{"formula": "B-Nb2O5", "sg": "C2/c", "case": "interstitial Na", "xc": "DD-RSH-CAM", "remark": "a lower state may be missing; this method missed its lab check on levels", "0–0 transition energy for hole capture starting from charge state 0 [eV]": 4.47, "structural relaxation energy after a defect of charge 0 captures a hole [eV]": 0.82, "average vibrational quantum for hole capture by a center of charge 0 [meV]": 92, "Huang–Rhys factor (lower bound) for hole capture in the 0 charge state": 8.9, "classical activation energy for non-radiative capture of a hole by the defect with charge 0 [eV]": 4.05, "emission maximum assuming radiative hole capture by a center of charge 0 [eV]": 3.65}
{"formula": "sapphire (Al2O3)", "case": "P interstitial defect", "xc": "DD-RSH-CAM", "remark": "a lower state may be missing; not converged with the cell's size; this method missed its lab check on levels", "zero-phonon line energy E_ZPL for capture of an electron by the defect with charge +4 [eV]": 6.70, "Franck–Condon relaxation energy on electron trapping by the +4 charge state [eV]": 2.66, "mean phonon energy of the q → q − 1 electron-capture transition with q = +4 [meV]": 82, "classical barrier for nonradiative electron capture in the +4 charge state [eV]": 1.53, "peak emission energy Eem for electron capture at charge +4 (if radiative) [eV]": 4.04, "emission linewidth at room temperature for electron capture by the +4 charge state [eV]": 1.15}
{"formula": "InAl7N8", "sg": "No. 8", "case": "Ni interstitial defect, ordered phase of the alloy", "xc": "hybrid DFT (HSE06)", "remark": "a lower state may be missing; this method missed its lab check on levels", "zero-phonon line energy E_ZPL for capture of an electron by the defect with charge +2 [eV]": 2.71, "Franck–Condon relaxation energy on electron trapping by the +2 charge state [eV]": 1.06, "mean phonon energy of the q → q − 1 electron-capture transition with q = +2 [meV]": 63, "classical barrier for nonradiative electron capture in the +2 charge state [eV]": 0.64, "peak emission energy Eem for electron capture at charge +2 (if radiative) [eV]": 1.65, "emission linewidth at room temperature for electron capture by the +2 charge state [eV]": 0.67}
{"formula": "3C-SiC", "case": "Fe substitutional on C", "xc": "r2SCAN with HSE06 band edges", "remark": "this method missed its lab check on levels", "zero-phonon line energy E_ZPL for capture of an electron by the defect with charge +2 [eV]": 1.16, "Franck–Condon relaxation energy on electron trapping by the +2 charge state [eV]": 0.49, "mean phonon energy of the q → q − 1 electron-capture transition with q = +2 [meV]": 59, "lower bound on the Huang–Rhys factor S for electron capture in charge state +2": 8.3, "classical barrier for nonradiative electron capture in the +2 charge state [eV]": 0.23, "emission linewidth at room temperature for electron capture by the +2 charge state [eV]": 0.44}
{"formula": "hexagonal La2O3", "sg": "P-3m1", "case": "Ta on La's site", "xc": "r2SCAN with HSE06 band edges", "remark": "a charge may not be stable", "0–0 transition energy for hole capture starting from charge state +1 [eV]": 4.22, "structural relaxation energy after a defect of charge +1 captures a hole [eV]": 1.37, "average vibrational quantum for hole capture by a center of charge +1 [meV]": 52, "classical activation energy for non-radiative capture of a hole by the defect with charge +1 [eV]": 1.48, "emission linewidth at room temperature for hole capture by the +1 charge state [eV]": 0.72}
{"formula": "rhombohedral BaTiO3", "sg": "R3m", "case": "C on O's site", "xc": "r2SCAN with HSE06 band edges", "0–0 transition energy for hole capture starting from charge state 0 [eV]": 2.39, "structural relaxation energy after a defect of charge 0 captures a hole [eV]": 1.60, "average vibrational quantum for hole capture by a center of charge 0 [meV]": 27, "Huang–Rhys factor (lower bound) for hole capture in the 0 charge state": 58.9, "classical activation energy for non-radiative capture of a hole by the defect with charge 0 [eV]": 0.10, "emission linewidth at room temperature for hole capture by the 0 charge state [eV]": 0.71}
{"formula": "ScAl7N8", "sg": "No. 8", "case": "Si substitutional on Sc, ordered phase of the alloy", "xc": "DD-RSH-CAM", "remark": "this method missed its lab check on levels", "0–0 transition energy for hole capture starting from charge state 0 [eV]": 5.85, "structural relaxation energy after a defect of charge 0 captures a hole [eV]": 1.05, "average vibrational quantum for hole capture by a center of charge 0 [meV]": 74, "Huang–Rhys factor (lower bound) for hole capture in the 0 charge state": 14.1, "classical activation energy for non-radiative capture of a hole by the defect with charge 0 [eV]": 5.48, "emission maximum assuming radiative hole capture by a center of charge 0 [eV]": 4.80}
{"formula": "sellaite (MgF2)", "case": "Hf substitutional on Mg", "xc": "r2SCAN with HSE06 band edges", "remark": "an unsure finite-size correction", "0–0 transition energy for hole capture starting from charge state +1 [eV]": 6.06, "structural relaxation energy after a defect of charge +1 captures a hole [eV]": 1.84, "average vibrational quantum for hole capture by a center of charge +1 [meV]": 62, "Huang–Rhys factor (lower bound) for hole capture in the +1 charge state": 29.9, "classical activation energy for non-radiative capture of a hole by the defect with charge +1 [eV]": 2.42, "emission linewidth at room temperature for hole capture by the +1 charge state [eV]": 0.87}
{"formula": "β-Si3N4", "sg": "No. 176", "case": "Ce substitutional on Si", "xc": "DD-RSH-CAM", "remark": "not checked against measurements", "0–0 transition energy for hole capture starting from charge state -1 [eV]": 3.78, "structural relaxation energy after a defect of charge -1 captures a hole [eV]": 0.85, "average vibrational quantum for hole capture by a center of charge -1 [meV]": 104, "Huang–Rhys factor (lower bound) for hole capture in the -1 charge state": 8.2, "classical activation energy for non-radiative capture of a hole by the defect with charge -1 [eV]": 2.53, "emission maximum assuming radiative hole capture by a center of charge -1 [eV]": 2.93}
{"formula": "ZrO2", "sg": "No. 137", "case": "Cr interstitial defect", "xc": "hybrid DFT (HSE06)", "remark": "a lower state may be missing; this method missed its lab check on levels", "0–0 transition energy for hole capture starting from charge state +2 [eV]": 3.89, "structural relaxation energy after a defect of charge +2 captures a hole [eV]": 1.02, "average vibrational quantum for hole capture by a center of charge +2 [meV]": 64, "Huang–Rhys factor (lower bound) for hole capture in the +2 charge state": 16.0, "classical activation energy for non-radiative capture of a hole by the defect with charge +2 [eV]": 2.02, "emission maximum assuming radiative hole capture by a center of charge +2 [eV]": 2.87}
{"formula": "GeSi3", "sg": "No. 115", "case": "As interstitial defect, ordered phase of the alloy", "xc": "hybrid DFT (HSE06)", "remark": "a lower state may be missing; a charge may not be stable; this method missed its lab check on levels", "0–0 transition energy for hole capture starting from charge state 0 [eV]": 0.47, "structural relaxation energy after a defect of charge 0 captures a hole [eV]": 0.33}
{"formula": "MgO", "case": "Zr substitutional on Mg", "xc": "hybrid DFT (HSE06)", "0–0 transition energy for hole capture starting from charge state +1 [eV]": 4.89, "structural relaxation energy after a defect of charge +1 captures a hole [eV]": 1.24, "average vibrational quantum for hole capture by a center of charge +1 [meV]": 81, "Huang–Rhys factor (lower bound) for hole capture in the +1 charge state": 15.2, "classical activation energy for non-radiative capture of a hole by the defect with charge +1 [eV]": 2.69, "emission maximum assuming radiative hole capture by a center of charge +1 [eV]": 3.65}
{"formula": "tungstenite (WS2)", "sg": "No. 194", "case": "Cu substitutional on W", "xc": "hybrid DFT (HSE06)", "remark": "a lower state may be missing; this method missed its lab check on levels", "0–0 transition energy for hole capture starting from charge state -2 [eV]": 1.17, "structural relaxation energy after a defect of charge -2 captures a hole [eV]": 0.05, "emission maximum assuming radiative hole capture by a center of charge -2 [eV]": 1.12, "emission linewidth at room temperature for hole capture by the -2 charge state [eV]": 0.12}
{"formula": "InP", "case": "Al interstitial defect", "xc": "hybrid DFT (HSE06)", "remark": "a lower state may be missing; this method missed its lab check on levels", "0–0 transition energy for hole capture starting from charge state +2 [eV]": 0.78, "structural relaxation energy after a defect of charge +2 captures a hole [eV]": 0.17, "average vibrational quantum for hole capture by a center of charge +2 [meV]": 27, "Huang–Rhys factor (lower bound) for hole capture in the +2 charge state": 6.2, "classical activation energy for non-radiative capture of a hole by the defect with charge +2 [eV]": 0.57, "emission maximum assuming radiative hole capture by a center of charge +2 [eV]": 0.62}
{"formula": "C", "sg": "Fd-3m", "case": "interstitial Si", "xc": "DD-RSH-CAM", "remark": "a lower state may be missing; not converged with the cell's size; this method missed its lab check on levels", "0–0 transition energy for hole capture starting from charge state -1 [eV]": 3.11, "structural relaxation energy after a defect of charge -1 captures a hole [eV]": 0.20, "average vibrational quantum for hole capture by a center of charge -1 [meV]": 135, "Huang–Rhys factor (lower bound) for hole capture in the -1 charge state": 1.5, "classical activation energy for non-radiative capture of a hole by the defect with charge -1 [eV]": 10.45, "emission maximum assuming radiative hole capture by a center of charge -1 [eV]": 2.91}
{"formula": "HfZrO4", "sg": "No. 2", "case": "Au substitutional on Hf, ordered phase of the alloy", "xc": "DD-RSH-CAM", "0–0 transition energy for hole capture starting from charge state -2 [eV]": 3.78, "structural relaxation energy after a defect of charge -2 captures a hole [eV]": 1.38, "average vibrational quantum for hole capture by a center of charge -2 [meV]": 66, "Huang–Rhys factor (lower bound) for hole capture in the -2 charge state": 21.0, "classical activation energy for non-radiative capture of a hole by the defect with charge -2 [eV]": 1.05, "emission maximum assuming radiative hole capture by a center of charge -2 [eV]": 2.40}
{"formula": "Al7BN8", "sg": "No. 8", "case": "Mg substitutional on B, ordered phase of the alloy", "xc": "r2SCAN with HSE06 band edges + a polaron self-interaction correction", "remark": "this method missed its lab check on levels", "zero-phonon line energy E_ZPL for capture of an electron by the defect with charge 0 [eV]": 4.32, "Franck–Condon relaxation energy on electron trapping by the 0 charge state [eV]": 0.64, "mean phonon energy of the q → q − 1 electron-capture transition with q = 0 [meV]": 80, "lower bound on the Huang–Rhys factor S for electron capture in charge state 0": 8.0, "classical barrier for nonradiative electron capture in the 0 charge state [eV]": 5.24, "emission linewidth at room temperature for electron capture by the 0 charge state [eV]": 0.56}
{"formula": "B-Ta2O5", "case": "Ru substitutional on Ta", "xc": "DD-RSH-CAM", "zero-phonon line energy E_ZPL for capture of an electron by the defect with charge 0 [eV]": 2.84, "Franck–Condon relaxation energy on electron trapping by the 0 charge state [eV]": 0.88, "mean phonon energy of the q → q − 1 electron-capture transition with q = 0 [meV]": 93, "lower bound on the Huang–Rhys factor S for electron capture in charge state 0": 9.4, "classical barrier for nonradiative electron capture in the 0 charge state [eV]": 1.09, "peak emission energy Eem for electron capture at charge 0 (if radiative) [eV]": 1.96}
{"formula": "rhombohedral YOF", "case": "H substitutional on F", "xc": "r2SCAN with HSE06 band edges", "remark": "the carriers may be the host's own; a charge may not be stable", "0–0 transition energy for hole capture starting from charge state -1 [eV]": 6.09, "structural relaxation energy after a defect of charge -1 captures a hole [eV]": 1.27, "average vibrational quantum for hole capture by a center of charge -1 [meV]": 62, "Huang–Rhys factor (lower bound) for hole capture in the -1 charge state": 20.4, "classical activation energy for non-radiative capture of a hole by the defect with charge -1 [eV]": 4.59, "emission linewidth at room temperature for hole capture by the -1 charge state [eV]": 0.72}
{"formula": "rutile TiO2", "sg": "P42/mnm", "case": "vanadium (V, which isn't a vacancy) on Ti's site", "xc": "r2SCAN with HSE06 band edges", "remark": "this method missed its lab check on levels", "0–0 transition energy for hole capture starting from charge state 0 [eV]": 1.92, "structural relaxation energy after a defect of charge 0 captures a hole [eV]": 0.88, "average vibrational quantum for hole capture by a center of charge 0 [meV]": 72, "Huang–Rhys factor (lower bound) for hole capture in the 0 charge state": 12.1, "classical activation energy for non-radiative capture of a hole by the defect with charge 0 [eV]": 0.31, "emission linewidth at room temperature for hole capture by the 0 charge state [eV]": 0.63}
{"formula": "hexagonal CdS", "case": "Sb substitutional on Cd", "xc": "DD-RSH-CAM", "remark": "a charge may not be stable", "zero-phonon line energy E_ZPL for capture of an electron by the defect with charge +2 [eV]": 1.93, "Franck–Condon relaxation energy on electron trapping by the +2 charge state [eV]": 0.53, "mean phonon energy of the q → q − 1 electron-capture transition with q = +2 [meV]": 37, "lower bound on the Huang–Rhys factor S for electron capture in charge state +2": 14.2, "classical barrier for nonradiative electron capture in the +2 charge state [eV]": 0.94, "peak emission energy Eem for electron capture at charge +2 (if radiative) [eV]": 1.40}
{"formula": "bixbyite Sc2O3", "case": "Cl substitutional on O", "xc": "r2SCAN with HSE06 band edges", "remark": "this method missed its lab check on levels", "0–0 transition energy for hole capture starting from charge state 0 [eV]": 4.88, "structural relaxation energy after a defect of charge 0 captures a hole [eV]": 1.10, "average vibrational quantum for hole capture by a center of charge 0 [meV]": 60, "Huang–Rhys factor (lower bound) for hole capture in the 0 charge state": 18.2, "classical activation energy for non-radiative capture of a hole by the defect with charge 0 [eV]": 3.24, "emission linewidth at room temperature for hole capture by the 0 charge state [eV]": 0.67}
{"formula": "cubic BN", "case": "Ni substitutional on B", "xc": "DD-RSH-CAM", "remark": "this method missed its lab check on levels", "zero-phonon line energy E_ZPL for capture of an electron by the defect with charge 0 [eV]": 3.58, "Franck–Condon relaxation energy on electron trapping by the 0 charge state [eV]": 0.55, "mean phonon energy of the q → q − 1 electron-capture transition with q = 0 [meV]": 134, "lower bound on the Huang–Rhys factor S for electron capture in charge state 0": 4.1, "classical barrier for nonradiative electron capture in the 0 charge state [eV]": 4.18, "peak emission energy Eem for electron capture at charge 0 (if radiative) [eV]": 3.03}
{"formula": "AlN", "case": "Pd substitutional on Al", "xc": "hybrid DFT (HSE06)", "zero-phonon line energy E_ZPL for capture of an electron by the defect with charge 0 [eV]": 3.12, "Franck–Condon relaxation energy on electron trapping by the 0 charge state [eV]": 0.58, "mean phonon energy of the q → q − 1 electron-capture transition with q = 0 [meV]": 85, "lower bound on the Huang–Rhys factor S for electron capture in charge state 0": 6.8, "classical barrier for nonradiative electron capture in the 0 charge state [eV]": 2.78, "peak emission energy Eem for electron capture at charge 0 (if radiative) [eV]": 2.54}
{"formula": "Zn4SeS3", "sg": "P-43m", "case": "As on Se's site, an ordered alloy", "xc": "hybrid DFT (HSE06)", "remark": "not checked against measurements", "zero-phonon line energy E_ZPL for capture of an electron by the defect with charge 0 [eV]": 2.10, "Franck–Condon relaxation energy on electron trapping by the 0 charge state [eV]": 0.48, "mean phonon energy of the q → q − 1 electron-capture transition with q = 0 [meV]": 28, "lower bound on the Huang–Rhys factor S for electron capture in charge state 0": 17.1, "classical barrier for nonradiative electron capture in the 0 charge state [eV]": 1.37, "peak emission energy Eem for electron capture at charge 0 (if radiative) [eV]": 1.62}
{"formula": "cubic Y2O3", "case": "Ru substitutional on Y, 8a site, CN = 6 (O), d_avg = 2.28 Å", "xc": "r2SCAN with HSE06 band edges", "0–0 transition energy for hole capture starting from charge state 0 [eV]": 3.06, "structural relaxation energy after a defect of charge 0 captures a hole [eV]": 0.83, "average vibrational quantum for hole capture by a center of charge 0 [meV]": 64, "Huang–Rhys factor (lower bound) for hole capture in the 0 charge state": 13.0, "classical activation energy for non-radiative capture of a hole by the defect with charge 0 [eV]": 1.50, "emission linewidth at room temperature for hole capture by the 0 charge state [eV]": 0.59}
{"formula": "2H-MoS2", "sg": "No. 194", "case": "Mg substitutional on Mo", "xc": "r2SCAN+rVV10 with HSE06 band edges", "0–0 transition energy for hole capture starting from charge state -2 [eV]": 0.92, "structural relaxation energy after a defect of charge -2 captures a hole [eV]": 0.03, "emission linewidth at room temperature for hole capture by the -2 charge state [eV]": 0.10}
{"formula": "fluorite CaF2", "case": "W substitutional on Ca", "xc": "hybrid DFT (HSE06)", "0–0 transition energy for hole capture starting from charge state +1 [eV]": 5.77, "structural relaxation energy after a defect of charge +1 captures a hole [eV]": 2.72, "average vibrational quantum for hole capture by a center of charge +1 [meV]": 38, "Huang–Rhys factor (lower bound) for hole capture in the +1 charge state": 71.9, "classical activation energy for non-radiative capture of a hole by the defect with charge +1 [eV]": 0.85, "emission maximum assuming radiative hole capture by a center of charge +1 [eV]": 3.05}
{"formula": "2H-WSe2", "sg": "P63/mmc", "case": "Li on W's site", "xc": "DD-RSH-CAM", "remark": "a lower state may be missing", "0–0 transition energy for hole capture starting from charge state -2 [eV]": 0.95, "structural relaxation energy after a defect of charge -2 captures a hole [eV]": 0.09, "average vibrational quantum for hole capture by a center of charge -2 [meV]": 18, "Huang–Rhys factor (lower bound) for hole capture in the -2 charge state": 5.2, "classical activation energy for non-radiative capture of a hole by the defect with charge -2 [eV]": 1.99, "emission maximum assuming radiative hole capture by a center of charge -2 [eV]": 0.86}
{"formula": "zincblende GeSi", "sg": "No. 216", "case": "Nb substitutional on Si", "xc": "r2SCAN with HSE06 band edges", "zero-phonon line energy E_ZPL for capture of an electron by the defect with charge 0 [eV]": 0.59}
{"formula": "Pb2ZrTiO6", "sg": "No. 160", "case": "Mo interstitial defect", "xc": "DD-RSH-CAM", "remark": "a lower state may be missing; this method missed its lab check on levels", "zero-phonon line energy E_ZPL for capture of an electron by the defect with charge +4 [eV]": 2.25, "Franck–Condon relaxation energy on electron trapping by the +4 charge state [eV]": 1.09, "peak emission energy Eem for electron capture at charge +4 (if radiative) [eV]": 1.16, "emission linewidth at room temperature for electron capture by the +4 charge state [eV]": 0.68}
{"formula": "Si2CN4", "sg": "No. 41", "case": "As substitutional on C", "xc": "hybrid DFT (HSE06)", "remark": "a lower state may be missing; this method missed its lab check on levels", "zero-phonon line energy E_ZPL for capture of an electron by the defect with charge 0 [eV]": 3.87, "Franck–Condon relaxation energy on electron trapping by the 0 charge state [eV]": 0.75, "mean phonon energy of the q → q − 1 electron-capture transition with q = 0 [meV]": 95, "lower bound on the Huang–Rhys factor S for electron capture in charge state 0": 7.9, "classical barrier for nonradiative electron capture in the 0 charge state [eV]": 3.22, "peak emission energy Eem for electron capture at charge 0 (if radiative) [eV]": 3.12}